Co3Al3Si (R-3m) by r²SCAN → % change in a per 1% change in cell volume 0.32, percent expansion of the c axis for 1% volume expansion 0.37